Simulation summary

With LDA on r2SCAN+rVV10 geometries, we obtain for a substrate-free Hf0.5Zr0.5O2 film 6 cation layers thick, cut parallel to the (001) plane of the monoclinic P21/c crystal (Hf and Zr planes in alternation, 2×1 cell, bare slab, 2 Nd substituted for Hf and 1 O vacancy per 53 Å² cell, dopants in the next-to-surface cation layer of the pre-doping lower-vacuum-level face) (remark: not checked against measurements; the doped film is only metastable; includes a move of the O vacancy to the surface) a solution energy of neodymium for host + hexagonal Nd2O3 → Nd-doped host + monoclinic HfO2 of 0.349 eV per Nd and a ΔE_vac(doped) − ΔE_vac(undoped), both taken as the originally higher-E_vac face minus the originally lower one of 1.26 eV.
Calculations on a free-standing rutile (P42/mnm) TiO2(110) slab with 6 cation layers (2×1 cell, bare, 2 Nd on Ti sites and 1 O vacancy per 38 Å² cell, dopants in the outermost cation layer) with PBEsol on r2SCAN+rVV10 geometries (remark: not checked against measurements) yield a solution energy (taking up hexagonal Nd2O3 and giving off rutile TiO2) of 0.266 eV per Nd and a change in vacuum-level discontinuity on dopant incorporation (surface near the dopants minus remote surface) of 0.06 eV.
With LDA on r2SCAN+rVV10 geometries, we obtain for a free-standing (100) film of 6 cation layers cut from polar orthorhombic (Pca21) HfO2 (polar axis c, 1×2 cell, bare, doped with 2 Nd for Hf and 1 O vacancy per 51 Å² cell, dopants in the second cation layer) (remark: not checked against measurements; the doped film is only metastable) a solution energy of neodymium for host + hexagonal Nd2O3 → Nd-doped host + monoclinic HfO2 of 0.509 eV per Nd and a change in vacuum-level discontinuity on dopant incorporation (surface near the dopants minus remote surface) of -0.89 eV.
Calculations on a substrate-free ZrO2 film 6 cation layers thick, cut parallel to the (001) plane of the monoclinic P21/c crystal ((2×1) surface supercell, unpassivated, 2 Nd_Zr + 1 V_O per 54 Å², dopants in the central layers) with r2SCAN+rVV10 (remark: not checked against measurements; the doped film is only metastable; includes a rearrangement of a face) yield a solution energy of neodymium for host + hexagonal Nd2O3 → Nd-doped host + monoclinic ZrO2 of 0.287 eV per Nd and a magnitude of the dopant-induced change in the vacuum potential step across the slab of 0.56 eV.